| compound | space group | system | functional | result |
|---|---|---|---|---|
| TiSiO4 | P21 | - | B3LYP | calculated electronic band gap 6.05 eV |
| rhombohedral TaSi4C5 | R3m | - | GFN1-xTB (tight binding) | atomic volume 11.8 Å3/atom |
| tetragonal SnK2Br6 | - | (001) plane strained biaxially by -1.2% | PBE | atomic volume 35.1 Å3/atom |
| monoclinic Mn2CuAsSe4 | Cm | - | LDA | maximum local spin moment 4.294 Bohr magnetons |